Calculated properties

At the r²SCAN level, the (110) surface of tetragonal WSi (No. 129) shows a work function Φ of 4.52 eV.